Computed values

diamond cubic Si (Fd-3m), interstitial B, charge -1, C1 but nearly Cs symmetry, local vibrational mode: the highest of 3 | r²SCAN | proportion of the vibrational mode's kinetic energy localised on the boron of the defect: 0.83 | mode KE fraction on one Si (1.94 Å from defect B): 0.09 | mode KE fraction on one Si (2.00 Å from defect B): 0.06 | angle between ⟨111⟩ and the displacement of the defect B atom: 5 degrees
clean TiN(100) surface, Cl atom (bonded to Si) of intact adsorbed Si2Cl6, adsorbed at an areal density of 0.86/nm² | r²SCAN ΔSCF on r²SCAN+rVV10 geometries (remark: its lab check passed, but had no case like this; partly dissociated, with a bond stretched by over 18%; a charge-transfer final state, so the main line may lie higher) | Cl 2p3/2 BE (vs. EF, one-point calibration to experiment): 199.53 eV
wurtzite GaN (P63mc), vacancy of Ga next to a vacancy of N, charge +3, spin 3/2, about Cs symmetry, nucleus: Ga with 4 N at 1.94 to 1.95 Å, 3.51 Å from the atom with the most spin, mean of 2 alike | DD-PBE0 on HSE06 geometries (remark: a state with opposed spins is lower; the ground state is unsure; the isotropic part lacks core polarization) | ⁶⁹Ga isotropic hyperfine coupling: -3.22 MHz | ⁶⁹Ga anisotropic hyperfine parameter b (A∥ = a + 2b): 0.20 MHz
gas-phase dissociation AlMe(SiH3) → Al(SiH3) + CH3 | CCSD(T)//ωB97X-D3(BJ) (remark: not checked against measurements) | dissociation energy at 0 K: 2.01 eV
amorphous SiO₂ surface at a coverage of 4.1 OH per nm², O atom (in a molecule with no bond to the surface; bonded to H and C; donating an H bond to O) of intact adsorbed HCOOH, adsorbed at an areal density of 0.69/nm² | PBEsol ΔSCF on r²SCAN+rVV10 geometries (remark: its lab check passed, but had no case like this; one small patch, and a learned potential made the glass; the surface is metastable, as it has a lower form) | O 1s core-electron binding energy (CEBE) from the adsorbate-free substrate's vacuum level on a scale anchored to one measured line: 540.01 eV | O 1s CLS relative to the substrate component: 1.84 eV
HBr on Si₀.₅Ge₀.₅(100) whose Si–Ge dimers carry OH on Si and H on Ge, alternating sides along the row, coverage 0.82 × 10¹⁴ cm⁻², molecular state | r²SCAN+rVV10 (remark: not checked against measurements; one random arrangement of the alloy) | binding energy to the surface (negative if bound): -0.47 eV
gaseous CoCl2(NCMe), NCMe: acetonitrile | PBE0-D3(BJ) | molecular dipole: 9.49 D | HOMO energy level: -7.38 eV | calculated HOMO-LUMO energy gap: 4.72 eV | zero-point vibrational energy: 128.7 kJ/mol | S°_298: 427 J/(mol K) | harmonic vibrational frequency of the most intense IR band: 448 1/cm
Ga dangling bond with two As and one O back-bond near the Al₂O₃/Ga-terminated GaAs(001) interface, 0.8 Å into the GaAs from interface 1, the upper cation-terminated (001) face of GaAs against Al2O3, total charge 0, reaction: Ga-H → bare Ga + H in a nearby bond | HSE06 (remark: one path at one site in one model; the bonds that change differ from those named; a higher saddle may be missing; more than one step, with one saddle converged; not checked against measurements) | forward barrier height: 2.14 eV | energy of the transition state relative to the final state: 0.68 eV
Al(CH3CH(CH2)CH3)F2 adsorbed on Al-terminated γ-TiAl(110) | r²SCAN+rVV10//rev-vdW-DF2 (remark: the same calculation in rev-vdW-DF2 missed its lab check; the slab's lower magnetic state isn't used) | ΔE_ads (negative for stable adsorption): -2.30 eV | E_f (vs. Al(s), CH₄(g), HF(g), H₂(g)): -2.14 eV
Ti(NMe2)4 adsorbed on bare Co(0001), coverage 0.68 × 10¹⁴ cm⁻², molecular state | vdW-DF2 | shortest N(adsorbate)-Co(surface) bond length: 2.20 angstrom
single Cs atom on freestanding pristine monolayer 1H-WS₂, transition state for permeation through the layer | r²SCAN+rVV10 | deformation energy of the sheet: 10.98 eV
six-coordinate site of α-AlF₃(011̄2), ligand transfer F* + SiCl4 → Cl* + SiFCl3, which hands Cl to a top Al atom (originally bonded to 6 F; already with 1 Cl in place of as many F), cell area 1.92 nm² | r²SCAN+rVV10 (remark: this method missed its lab check on barriers) | reaction barrier with respect to the adsorbed reactant: 1.81 eV | relative energy of the transition state, with the separated reactants as zero: 1.17 eV | reverse barrier height referenced to the adsorbed products: 0.77 eV
fluorite-type NiSi₂, silicon vacancy (VSi) | r²SCAN (remark: not checked against measurements) | trace of the relaxation volume tensor: -8.7 Å3 | slope of the defect formation energy versus biaxial strain in the (001) plane (tensile positive): 54 meV/% | formation energy change per unit tensile strain under [100] uniaxial stress: 16 meV/%
diffusion of the Ti self-interstitial along the coherent interface of C54 TiSi2(001) with O-terminated α-quartz SiO2(0001), matched at 1:1 surface cells, rotated by 0.1°, SiO2 strained by -2.9% and -3.4%, with a the shortest axis and c the longest | GGA-PBEsol (remark: the same calculation in r2SCAN missed its lab check; an idealized interface; metastable, as the host can rebuild around the defect; a path might leave an antisite behind; not relaxed in its magnetic state; may depend on the cell's width) | migration energy barrier in the [110] direction: 1.63 eV | in-plane diffusion barrier normal to [110]: 1.63 eV | minimum migration barrier over directions, relative to the bulk value: 0.55 eV | migration barrier in the easiest direction minus the bulk's, plus the segregation energy: -2.83 eV
Pca2₁ Hf₀.₅Zr₀.₅O₂ with 6.25% Al on cation sites, compensated by vacancies on 1.56% of O sites, epitaxially strained to the (001) plane of the polar phase at +3% biaxial strain, in its own lowest-energy orientation, single Hf₁₅Zr₁₅Al₂O₆₃ SQS | LDA (remark: not checked against measurements) | calculated VBM–CBM gap (counting any defect levels): 3.51 eV
otherwise H-covered GaN(0001), reaction CH3* + H* → CH4(g) (recombinative desorption) at two neighbouring top atoms (In-CH3 and Ga-H), H on three top atoms in four, 1.05 nm² cell | HSE06-D3(BJ)//r²SCAN+rVV10 (remark: not checked against measurements) | ΔE to the non-interacting products (reaction energy): 1.33 eV | reaction energy to the adsorbed products, before desorption: 0.99 eV | ΔE_des of the gaseous product: 0.34 eV
P21/c ZrO₂ with 6.25% of the cations replaced by Gd, charge-balanced by O vacancies at 1.56% site concentration, epitaxially strained to the (001) plane of the polar phase at +2% biaxial strain, in its own lowest-energy orientation, single Zr₃₀Gd₂O₆₃ SQS | r²SCAN+rVV10 (remark: not checked against measurements) | εr^S (static, mean): 19.4 | strain-clamped static permittivity along the film normal, with both the long axis and the twofold axis in the plane of the film: 21.7 | average high-frequency dielectric constant ε∞: 4.78 | smallest principal component of the clamped static dielectric tensor: 16.6 | intermediate principal static dielectric constant at constant strain: 19.8 | largest principal static dielectric constant at fixed strain: 21.7
*Al(CH₃)₂ + *RhF₆ → *Al(CH₃)₂F + *RhF₅ on the mixed Al/Rh-terminated RhAl(110) surface | harmonic transition-state theory on r²SCAN+rVV10//rev-vdW-DF2 (remark: the same calculation in rev-vdW-DF2 missed its lab check on barriers; only an estimate, as no saddle converged) | log10 of the backward rate constant in site⁻¹ s⁻¹ at 300 °C and unit coverages: -25.4
electron-induced heterolytic cleavage of gas-phase PbH into the Pb cation and the H anion | r²SCAN-D4//ωB97X-D3(BJ) (remark: not checked against measurements) | thermochemical threshold Eth(0 K): 8.37 eV
gaseous Mo(HCOO)Cl4 | ωB97M-V//ωB97X-V | ground-state spin multiplicity (2S+1): 2
Pca21-phase Hf₀.₅Zr₀.₅O₂ with tin on 6.25% of its cation sites and charge-uncompensated vacancies on 1.56% of its O sites, zero external stress, random alloy modelled by one Hf₁₅Zr₁₅Sn₂O₆₃ SQS | LDA (remark: not checked against measurements) | calculated VBM–CBM gap (counting any defect levels): 2.49 eV
isolated system of one neutral gallium atom and one neutral barium atom, lowest-lying state found, central collision (b = 0), energy in the centre-of-mass frame | scalar-relativistic PBE0 (remark: not checked against measurements) | minimum internuclear distance at a collision energy of 1 eV: 2.289 angstrom | minimum internuclear distance at a collision energy of 3 eV: 2.086 angstrom | minimum internuclear distance at a collision energy of 10 eV: 1.779 angstrom | minimum internuclear distance at a collision energy of 30 eV: 1.481 angstrom | minimum internuclear distance at a collision energy of 100 eV: 1.158 angstrom | minimum internuclear distance at a collision energy of 300 eV: 0.899 angstrom
amorphous indium gallium zinc oxide with an atomic ratio of In:Ga:Zn = 1:1:2, 18 Ga atoms, sample 2, generated by quenching, no defect introduced | r²SCAN (remark: not checked against measurements; a learned potential made the glass) | mean initial-state 1s binding energy of the 16 Ga atoms bound to 4 O minus that of all Ga atoms: 0.04 eV
gas-phase ion-pair dissociation e⁻ + WF₄(OH) → WF₃(OH)⁺ + F⁻ + e⁻ | r²SCAN-D4//ωB97X-D3(BJ) (remark: not checked against measurements) | thermochemical threshold Eth(0 K): 9.80 eV
the reaction NiCp2* → Ni(Cp)* + (Cp)* on Ni/Si-terminated NiSi(111) | harmonic transition-state theory on r²SCAN+rVV10//rev-vdW-DF2 (remark: the same calculation in rev-vdW-DF2 missed its lab check on barriers; the saddle has no imaginary mode on a rigid slab; the saddle is mainly another motion than the bond's breaking) | log10(k1/s⁻¹), forward step, T = 200 °C: -2.2 | log10(k1/s⁻¹), forward step, T = 300 °C: 0.5 | log10(k1/s⁻¹), forward step, T = 400 °C: 2.4 | log10 of the backward rate constant in site⁻¹ s⁻¹ at 300 °C and unit coverages: -24.5 | log10 of the reaction probability per gas-surface collision at 300 °C: -3.3
Ti₃SiC₂ MAX phase, (101̄1)-oriented single crystal, current direction [1̄21̄0], completely diffuse boundary scattering at the surfaces | r²SCAN + a Boltzmann size-effect model (remark: not checked against measurements; its bulk resistivity comes from a calculation that missed its lab check) | 295 K resistivity of a 5 nm-thick film: 33.7 μΩ·cm | 295 K resistivity of a 10 nm-thick film: 25.8 μΩ·cm | 295 K resistivity of a 20 nm-thick film: 21.4 μΩ·cm
aqueous cleavage of the Si-Si bond of Si(BH3⁻)(SiH3)(OH)-SiH3 (a cluster model of silicon with boron) by HF, 3 additional explicit water molecules, 1 M etchant, direct pathway without adduct formation | r²SCAN-D4/SMD//B3LYP-D4 (remark: this method missed its lab check; the change with temperature is unreliable) | per-bond log10 TST rate (rate in s⁻¹) for 1 M etchant at T = 80 °C: -3.4
Ag (#225), V_Ag at the (111) ISF | RPBE on rescaled r²SCAN geometries (VASP) (remark: not checked against measurements) | E_seg at the site nearest the fault plane, negative for binding: -0.003 eV
Ru–TMM bond scission on Ru(0001) (Ru(TMM)(CO)₃* → Ru(CO)₃* + TMM*), tmm: trimethylenemethane | r²SCAN+rVV10//rev-vdW-DF2 (remark: this method puts whole depositions too far uphill) | ΔE_rxn (species adsorbed separately): -1.18 eV
the gas-phase ion-pair formation e⁻ + TiCp2Me → TiCp2⁺ + CH3⁻ + e⁻ | ωB97M-V//ωB97X-D3(BJ) (remark: not checked against measurements) | thermochemical threshold Eth(0 K): 7.87 eV
gaseous Nb(NtBu), name: (tert-butylimido)niobium | r²SCAN-D4//ωB97X-D3(BJ) (remark: not checked against measurements) | vertical ionisation energy (VIE): 6.48 eV | IP_ad: 6.47 eV | vertical electron affinity (VEA): 0.64 eV | adiabatic electron affinity EA_ad: 0.69 eV | first VDE of the corresponding monoanion: 0.68 eV
Pca2₁ HfO₂ with 3.12% Ca on cation sites, compensated by vacancies on 1.56% of O sites, coherently strained (001) film, -2% biaxial, disorder represented by one Hf₃₁CaO₆₃ quasirandom cell, single ferroelectric domain, 1-axis long, 3-axis parallel to the fluorite-referenced polarization | LDA (remark: not checked against measurements) | C11: 466 GPa | C22: 407 GPa | C33: 431 GPa | C23: 157 GPa | C13: 160 GPa | C12: 214 GPa